First-principles data

gas-phase reaction MoOF4 + SiH3NHSiH3 → MoO(N(SiH3)2)F3 + HF, second reactant: a molecular model of an imide bridge; surface modeled: silicon nitride by ωB97X-D3(BJ) → Mo-N distance (new bond in the first product) 1.89 Å, Mo-N Mayer bond order (new bond in the first product) 1.11, Hirshfeld charge on the Mo in the first product 1.03 e, H-F distance (new bond in the second product) 0.93 Å, H-F Mayer bond order (new bond in the second product) 0.97
product complex of the gas-phase ligand exchange Mo(N(CH3)2)4 + BH3 → MoH(N(CH3)2)3 + BH2N(CH3)2, S = 0 by ωB97X-V → Mo-N distance (bond that the reaction breaks) 2.27 Å, Mo-N Mayer bond order (bond that the reaction breaks) 0.40, B-H distance (bond that the reaction breaks) 3.76 Å, B-H Mayer bond order (bond that the reaction breaks) 0.00, Mo-H distance (bond that the reaction forms) 1.71 Å, Mo-H Mayer bond order (bond that the reaction forms) 0.92
the gas-phase reaction Mo(MeCp)(CO)2(NO) + Si(NH2)4 → Mo(NH2)(CO)2(NO) + Si(NH2)3(cyclo[C(CH3)CHCHCHCH]), second reactant: a molecular model of an amino group; surface modeled: silicon nitride by ωB97X-D3(BJ) → Mo-N distance (new bond in the first product) 1.99 Å, Mo-N Mayer bond order (new bond in the first product) 0.86, Hirshfeld charge on the Mo in the first product 0.50 e, Si-C distance (new bond in the second product) 1.92 Å, Si-C Mayer bond order (new bond in the second product) 0.86, Hirshfeld charge on the Si in the second product 0.45 e
the gas-phase ligand exchange MoCl5 + SiH3N(CH3)2 → Mo(N(CH3)2)Cl4 + SiH3Cl by ωB97X-D3(BJ) → Mo-N distance (new bond in the first product) 1.84 Å, Mo-N Mayer bond order (new bond in the first product) 1.39, Hirshfeld charge on the Mo in the first product 0.70 e, Si-Cl distance (new bond in the second product) 2.05 Å, Si-Cl Mayer bond order (new bond in the second product) 1.13, Hirshfeld charge on the Si in the second product 0.34 e
the gas-phase protolysis MoF6 + HN(CH3)2 → Mo(N(CH3)2)F5 + HF by ωB97X-D3(BJ) → Mo-N distance (new bond in the first product) 1.89 Å, Mo-N Mayer bond order (new bond in the first product) 1.25, Hirshfeld charge on the Mo in the first product 1.03 e, H-F distance (new bond in the second product) 0.93 Å, H-F Mayer bond order (new bond in the second product) 0.97
gas-phase reaction MoCl5 + Si(NH2)4 → Mo(NHSi(NH2)3)Cl4 + HCl, second reactant: a molecular model of an amino group; surface modeled: silicon nitride by ωB97X-V (remark: the new group bends back onto the metal, which a surface may not allow) → Mo-N distance (new bond in the first product) 1.90 Å, Mo-N Mayer bond order (new bond in the first product) 1.21, Hirshfeld charge on the Mo in the first product 0.69 e